Simulation summary

r2SCAN+rVV10 gives Tb16B4Br23 (C2/m) (remark: 4f levels left out) a net magnetic moment excluding 4f moments of 1 μB per formula unit, a μ₀M (excl. 4f moments) of 0.010 T and a spin polarization P at E_F (%, excl. 4f moments) of -81. r2SCAN+U gives Mn7SmO12 (Im-3) (remark: 4f levels left out) a net magnetic moment excluding 4f moments of 28.00 μB per formula unit, a μ₀M (excl. 4f moments) of 1.58 T and a spin polarization P at E_F (%, excl. 4f moments) of 100. r2SCAN meta-GGA gives GaCu2ErSr2O7 (Ima2) a net magnetic moment excluding 4f moments of 0.00 μB per formula unit. r2SCAN+rVV10 predicts that K3SmU2S6 (C2/m) (remark: 4f levels left out) has a net magnetic moment excluding 4f moments of 6 μB per formula unit, a μ₀M (excl. 4f moments) of 0.22 T and a spin polarization P at E_F (%, excl. 4f moments) of 100.